We ran r2SCAN on HSE06 geometries on the vacancy–P complex (Vac_{Ge}–P_{Ge}) in diamond-cubic germanium (Fd-3m, no. 227) (at the measured lattice, charge -2, spin 1/2, about Cs symmetry, nucleus: Ge with 4 Ge at 2.45 to 2.46 Å, 4.29 Å from the atom with the most spin, mean of 2 alike) (remark: probably depends on the cell's size; sensitive to the k-mesh) and found that its Voronoi spin population of the atom is 0.020 electrons.
When the Ta–Al complex (Ta_{Hf}–Al_{Hf}) in ferroelectric orthorhombic hafnium(IV) oxide (charge -1, spin 1/2, about C1 symmetry, nucleus: Hf with 7 O at 2.03 to 2.29 Å, 3.46 Å from the atom with the most spin) is calculated with HSE (remark: the electron may be partly the host's own), the Voronoi spin population of the atom is 0.003 electrons and the d contribution to the site's PAW-sphere spin magnetisation is 0.002 electrons.
When the Si–F complex (Si_{C}–F_{C}) in 4H-carborundum (P6_3mc, no. 186) (4H polytype, charge 0, spin 1/2, on the quasi-cubic site of C and the quasi-cubic site of C, about C1 symmetry, nucleus: Si with 4 Si at 2.17 to 2.21 Å, part of the defect, 3.51 Å from the atom with the most spin) is calculated with r2SCAN on HSE06 geometries, the Voronoi spin population of the atom is 0.015 electrons.
When the vacancy–Sr complex (Vac_{O}–Sr_{La}) in hexagonal lanthanum sesquioxide (charge 0, spin 1/2, on the O site with 6 La at a mean 2.73 Å, about Cs symmetry, nucleus: La with 6 O at 2.30 to 2.71 Å, 4.12 Å from the atom with the most spin, mean of 2 alike) is calculated with HSE, the Voronoi spin population of the atom is 0.118 electrons, the spin-up minus spin-down s occupation in the atom's PAW sphere is 0.003 electrons, the PAW-sphere p spin population of the atom is 0.009 electrons, the d contribution to the site's PAW-sphere spin magnetisation is 0.014 electrons and the atomic f spin population ρf (PAW sphere) is 0.005 electrons.
When Pt on Ga's site in zinc-blende GaP (F-43m) (charge -2, spin 1/2, about Cs symmetry, nucleus: P with 3 Ga at 2.31 to 2.32 Å and 1 Pt at 2.33 Å, 2.33 Å from the atom with the most spin) is calculated with DD-PBE0 on HSE06 geometries, the Voronoi spin population of the atom is 0.023 electrons.
When the Si–Si complex (Si_{Al}–Si_{Al}) in theta-aluminum(III) oxide (charge -1, spin 1/2, on the Al site with 4 O at a mean 1.77 Å and the Al site with 6 O at a mean 1.93 Å, about Cs symmetry, nucleus: Si with 3 O at 1.62 to 1.66 Å and 1 Si at 2.23 Å, part of the defect, 2.23 Å from the atom with the most spin) is calculated with HSE (remark: this charge is never the stable one), the Voronoi spin population of the atom is 0.058 electrons, the spin-up minus spin-down s occupation in the atom's PAW sphere is 0.019 electrons and the PAW-sphere p spin population of the atom is 0.022 electrons.
When the Zr–Al complex (Zr_{Y}–Al_{Y}) in C-type yttrium sesquioxide (charge 0, spin 1/2, on the Y site with 6 O at a mean 2.28 Å and the Y site with 6 O at a mean 2.28 Å, about C1 symmetry, nucleus: Y with 6 O at 2.26 to 2.34 Å, 3.85 Å from the atom with the most spin) is calculated with HSE, the Voronoi spin population of the atom is 0.086 electrons, the spin-up minus spin-down s occupation in the atom's PAW sphere is 0.005 electrons, the PAW-sphere p spin population of the atom is 0.009 electrons, the d contribution to the site's PAW-sphere spin magnetisation is 0.044 electrons and the atomic f spin population ρf (PAW sphere) is 0.002 electrons.
We ran DD-PBE0 on HSE06 geometries on Mg on Hf's site next to Ta on Hf's site in HfZrO4 (Pc) (polar orthorhombic phase, Hf and Zr in alternate (001) planes, charge -2, spin 1/2, about C1 symmetry, nucleus: Zr with 7 O at 2.04 to 2.27 Å, 3.41 Å from the atom with the most spin) and found that its Voronoi spin population of the atom is 0.013 electrons.